Calculated properties

Formula  Case  Method  Remark  Adsorption energy of the intact molecule, negative when bound [eV]
bare TiN(100)  Mo(CO)6 adsorbed on a full inhibitor layer of trichloro(propyl)silane (bound by Si(nPr)Cl3 → SiC3H7Cl2* + Cl*; 1.7 per nm²), 1.78 nm² cell  rev-vdW-DF2//r²SCAN+rVV10  not checked against measurements  -0.83
bare W(110)  tetrakis(dimethylamido)hafnium adsorbed on a full inhibitor layer of butanethiol (bound by BuSH → C4H9S* + ½ H2; 6.1 per nm²), 1.48 nm² cell  r²SCAN+rVV10  not checked against measurements  -0.49
OH-terminated amorphous SiO$_2$ (4.1 OH nm⁻²)  tetrakis(dimethylamido)molybdenum adsorbed on a full inhibitor layer of bis(dimethylamino)dimethylsilane (bound by SiMe2(NMe2)2 + H* → SiC4H12N* + C2H7N; 2.1 per nm²), less one molecule per cell,, 1.45 nm² periodic slab model  rev-vdW-DF2//r²SCAN+rVV10  not checked against measurements; one patch of a glass that a learned potential made; the reference layer relaxed to a lower form; the slab has a lower form  -0.66
clean (0001) surface of ruthenium  H2 adsorbed on a full inhibitor layer of isopropanol (bound by iPrOH → C3H7O* + ½ H2; 3.8 per nm²), 1.57 nm² periodic slab model  optB88-vdW//r²SCAN+rVV10  r2SCAN+rVV10 missed its lab check on layers' densities and losses; the adsorbed molecule has a nearly broken bond  -0.18
fluorine-functionalized amorphous Al$_2$O$_3$ at a coverage of 7.2 F/nm²  (1-ethyl-1,4-cyclohexadiene)(ethylbenzene)ruthenium adsorbed, 1.11 nm² periodic slab model  ωB97M-V//r²SCAN+rVV10  not checked against measurements; one patch of a glass that a learned potential made; the slab has a lower form  -1.53
OH-terminated amorphous HfO$_2$ (6.7 OH nm⁻²)  (cyclopentadienyl)tris(dimethylamido)hafnium adsorbed on a full inhibitor layer of octylphosphonic acid (bound by OctPO3H2 + OH* → PC8H17O3* + H* + H2O; 5.0 per nm²), 1.19 nm² periodic slab model  HSE06-D3(BJ)//r²SCAN+rVV10  not checked against measurements; one patch of a glass that a learned potential made; the reference layer relaxed to a lower form  -0.61
bare Cu(111)  tricarbonyl(trimethylenemethane)ruthenium adsorbed on a full inhibitor layer of butyltrihydroxysilane (bound by Si(nBu)(OH)3 → SiC4H11O3* + ½ H2; 5.4 per nm²), 1.48 nm² cell  rev-vdW-DF2//r²SCAN+rVV10  not checked against measurements; the reference layer relaxed to a lower form  -0.22
bare Pt(111)  (2,4-dimethylpentadienyl)(ethylcyclopentadienyl)ruthenium adsorbed, 1.07 nm² cell  RPBE//r²SCAN+rVV10  not checked against measurements; its electronic state is in doubt; the adsorbed molecule has a nearly broken bond  0.62
amorphous MoO3 with 4.1 OH per nm² (a model of molybdenum's native oxide)  bis(ethylcyclopentadienyl)ruthenium adsorbed on a full inhibitor layer of aniline (bound by aniline + OH* → C6H6N* + H2O; 2.7 per nm²), less one molecule per cell,, 1.46 nm² cell  HSE06-D3(BJ)//r²SCAN+rVV10  not checked against measurements; one patch of a glass that a learned potential made  -1.09